Calculated properties

BiIn2SbTe6 (Cm, No. 8), applied [100]–[010] shear of +2.25%
functional: r²SCAN+D3(BJ)
remark: doubtful: the k-mesh, or the interpolation on it, may be too coarse
density of states within about 0.2 eV of the Fermi level: 0.080 states/eV per atom

KNaCu2Br4 (I222, No. 23)
functional: PBEsol
lowest optical phonon at the zone centre (negative if imaginary): 38.74 cm⁻¹
mean electronic relative permittivity: 3.689
long-wavelength refractive index (mean over directions): 1.921

layered hexagonal MgMoN2, [11-20] axis strained uniaxially by -0.8%
functional: HSE06
theoretical smallest direct gap: 2.358 eV

TaNb3V4Al4 (Pmm2, No. 25), biaxially strained by -0.5% in the (001) plane
functional: HSE06
density of states within about 0.4 eV of the Fermi level: 0.577 states/eV per atom
energy relative to the unstrained cell: 0.726 meV/atom
mean in-plane stress, positive in tension: -1.694 GPa

HfSnTe4 (C2/m, No. 12)
functional: HSE06+D3(BJ)
energy of formation: -0.5 eV per atom

Cr2Ni (Fmmm, No. 69)
functional: HSEsol
remark: without LO-TO splitting
top optical phonon: 354 cm⁻¹

GeSbSe3 (R-3, No. 148)
functional: r²SCAN+D3(BJ)
volume: 27 Å³ per atom

ordered WGe0.25Si1.75 (Pmm2, No. 25)
functional: r2SCAN
lattice constant a: 3.226 Å
lattice constant b: 6.455 Å
lattice constant c: 7.847 Å
density: 10.21 g/cm³
mean distance to the nearest neighbour: 2.586 Å

CaRuCdH6 (Cm, No. 8), at the lattice parameters of BaRuCdH6
functional: r2SCAN
static permittivity: 17

Cu3InAl2 (P4/mmm, No. 123)
functional: HSE06
volume: 15 Å³ per atom

KCuS (P-6m2, No. 187)
functional: r2SCAN
volume: 22 Å³ per atom

Rb2CaF4 (I4/mmm)
functional: PBEsol
volume: 19 Å³ per atom

LiCdIrH6 (F-43m, No. 216)
functional: HSE06
remark: without LO-TO splitting
top optical phonon: 2178 cm⁻¹

RbSrBiBr6 (P312, No. 149)
functional: r2SCAN
lowest optical phonon at the zone centre (negative if imaginary): 13.80 cm⁻¹
mean electronic relative permittivity: 3.005
long-wavelength refractive index (mean over directions): 1.734
birefringence (extraordinary less ordinary index): -0.087

anti-CdI2-type Ti2O
functional: r2SCAN
volume: 12 Å³ per atom

HfGe (Pnma, No. 62)
functional: BLYP
density of states within about 0.2 eV of the Fermi level: 0.234 states/eV per atom

Ba3NiO4 (R-3c, No. 167), [11-20] axis strained uniaxially by +1.2%
functional: rigid-ion Morse (force field)
volume: 19 Å³ per atom

LiCuHfBr6 (R3, No. 146), applied [1-100]–[0001] shear of +2.25%
functional: PET-OMat-S+D3(BJ) (machine-learned potential)
lowest optical phonon at the zone centre (negative if imaginary): 47.93 cm⁻¹

WNi3 (P6_3/mmc, No. 194)
functional: AM05
energy of formation: -0.1 eV per atom

KBiTe2 (R-3m, No. 166)
functional: PBEsol
theoretical smallest direct gap: 1.256 eV

ZrTa2SiC2 (P6_3mc, No. 186), at the lattice parameters of ZrTa2AlC2
functional: PBEsol
resistivity at 300 K: 64 μΩ cm

Pd2CuSn4 (R-3m), at 3 GPa
functional: r2SCAN
volume: 20 Å³ per atom

NiPdCu8In2 (Immm, No. 71)
functional: PBEsol
energy of formation: 0.0 eV per atom

Rh2PtCu3 (Amm2), +6.75% shear strain between [100] and [010]
functional: PET-MAD-S 1.6 (machine-learned potential)
remark: without LO-TO splitting
top optical phonon: 253 cm⁻¹

TaPt (Cmcm, No. 63), biaxially strained by +1.5% in the (010) plane
functional: PBEsol
lowest optical phonon at the zone centre (negative if imaginary): 81.71 cm⁻¹

CdAlPSe (R3m)
functional: PET-MAD-S 1.6 (machine-learned potential)
elastic constant C44: 25.23 GPa
Poisson's ratio (Hill average): 0.303
longitudinal speed of sound in a polycrystal: 4.916 km/s
transverse speed of sound in a polycrystal: 2.615 km/s
elastic Debye temperature: 301.7 K

Sr2CuZn (R3m)
functional: PET-MAD-S 1.6 (machine-learned potential)
volume: 33 Å³ per atom

Ba2YZrO6 (C2/m, No. 12), biaxially strained by -1.2% in the (001) plane
functional: r2SCAN
longest distance from Zr to its first shell of neighbours: 2.097 Å
strain normal to the (001) plane: 1.075 %

AlPt3 (Pm-3m)
functional: HSE06
lowest optical phonon at the zone centre (negative if imaginary): 105.8 cm⁻¹

HfW2C3 (P-3m1)
functional: AM05
volume: 11 Å³ per atom

CaCu4As2 (R-3m), +6.75% shear strain between [0001] and [1-100]
functional: PBEsol
lowest optical phonon at the zone centre (negative if imaginary): 62.78 cm⁻¹

CsScSeTe (R3m, No. 160)
functional: PET-MAD-S 1.6 (machine-learned potential)
energy of formation: -1.7 eV per atom